CdAl7In6Mg2Sr4 in Amm2, middle pair by r²SCAN → mean density of states in a window of roughly ±0.4 eV centred on E_F 0.252 states/eV per atom
Ni8YLa3 in Cm, neutral missing La atom (next to 1 La, 12 Ni and 3 Y), 36-atom host supercell by GGA-PBEsol → mean density of states in a window of roughly ±0.4 eV centred on E_F 0.691 states/eV per atom
NiAl3 in Pmmm, Co substituting for Ni, 1 in 8 by GGA-PBEsol → mean density of states in a window of roughly ±0.4 eV centred on E_F 0.432 states/eV per atom
Co21B6Sn2 in Fm-3m, Mn incorporated on the Co sublattice (12-fold site), on 1 of 21 sublattice sites by GGA-PBEsol → mean density of states in a window of roughly ±0.4 eV centred on E_F 1.223 states/eV per atom, spin polarization near the Fermi level -17.60 %, total spin moment per cell 11.94 μ_B, maximum site-projected spin moment 2.087 μ_B
BiIn4Te3 in I4/mmm, neutral Te-on-Bi antisite, 32-atom host supercell by MS-PBEl → mean density of states in a window of roughly ±0.4 eV centred on E_F 0.377 states/eV per atom
WTa3S7Se in Cm, Sb incorporated on the S sublattice (site 2 of 7), on 1 of 21 sublattice sites by OFR2 → mean density of states in a window of roughly ±0.4 eV centred on E_F 0.508 states/eV per atom
NiAs-type ScTe in P6_3/mmc, Ag incorporated on the Sc sublattice, on 1 of 18 sublattice sites by GGA-PBEsol → mean density of states in a window of roughly ±0.4 eV centred on E_F 0.744 states/eV per atom
Y5AgCu2 in I4/mcm by HSE06 → mean density of states in a window of roughly ±0.4 eV centred on E_F 0.938 states/eV per atom
Al2Zr6P in P-62m, neutral missing Zr atom (11-fold site), 27-atom host supercell by TM → mean density of states in a window of roughly ±0.4 eV centred on E_F 0.927 states/eV per atom
GaPtSi in F-43m, Cu incorporated on the Si sublattice, on 1 of 8 sublattice sites by r²SCAN → mean density of states in a window of roughly ±0.4 eV centred on E_F 0.366 states/eV per atom
GaNiPtRh in F-43m, Ru incorporated on the Pt sublattice, on 1 of 8 sublattice sites by r²SCAN → mean density of states in a window of roughly ±0.4 eV centred on E_F 0.735 states/eV per atom, spin polarization near the Fermi level -63.42 %, total spin moment per cell 11 μ_B, maximum site-projected spin moment 0.998 μ_B
Ag3Sr7 in P6_3mc by GGA-PBEsol → mean density of states in a window of roughly ±0.4 eV centred on E_F 0.860 states/eV per atom
Mn2CuGe2 in Pmma, neutral Cu interstitial, 30-atom host supercell by r²SCAN → mean density of states in a window of roughly ±0.4 eV centred on E_F 0.421 states/eV per atom, spin polarization near the Fermi level -6.56 %, total spin moment per cell 31.16 μ_B, maximum site-projected spin moment 3.213 μ_B
HfTa4VC4 in R-3m by r²SCAN → mean density of states in a window of roughly ±0.4 eV centred on E_F 0.318 states/eV per atom
InLa2Ge2 in P4/mbm, Pb incorporated on the In sublattice, on 1 of 6 sublattice sites by GGA-PBEsol → mean density of states in a window of roughly ±0.4 eV centred on E_F 0.468 states/eV per atom
Al8ReNb23 in I-4m2 by LDA → mean density of states in a window of roughly ±0.4 eV centred on E_F 1.209 states/eV per atom
Ru6NbTi5 in Immm, neutral missing Ti atom (site 2 of 3), 24-atom host supercell by HSE06 → mean density of states in a window of roughly ±0.4 eV centred on E_F 0.211 states/eV per atom
MoTaS2Te2, Nb incorporated on the Ta sublattice in a sheet, on 1 of 6 sublattice sites by rev-vdW-DF2 → mean density of states in a window of roughly ±0.4 eV centred on E_F 0.627 states/eV per atom
AgSr4 in R-3m, Pd incorporated on the Ag sublattice, on 1 of 7 sublattice sites by BEEF-vdW → mean density of states in a window of roughly ±0.4 eV centred on E_F 0.971 states/eV per atom
AlNb4C3 MAX phase, Co incorporated on the Al sublattice, Co doping level: 25% by LDA → mean density of states in a window of roughly ±0.4 eV centred on E_F 0.378 states/eV per atom, spin polarization near the Fermi level -4.91 %, total spin moment per cell 0.638 μ_B, maximum site-projected spin moment 0.645 μ_B
Ga2Cu4Au5 in C2/m by r²SCAN → mean density of states in a window of roughly ±0.4 eV centred on E_F 0.274 states/eV per atom
BaAu12 in C2/m, neutral Au vacancy (site 2 of 6), 26-atom cell by GGA-PBEsol → mean density of states in a window of roughly ±0.4 eV centred on E_F 0.278 states/eV per atom
rhombohedral B13C2, N incorporated on the B sublattice (next to 6 B), N doping level: 7.69% by GGA-PBEsol → mean density of states in a window of roughly ±0.4 eV centred on E_F 0.073 states/eV per atom
TiInTl2Cl6 in R-3 by LDA → mean density of states in a window of roughly ±0.4 eV centred on E_F 0.432 states/eV per atom, spin polarization near the Fermi level 85.36 %, maximum site-projected spin moment 0.823 μ_B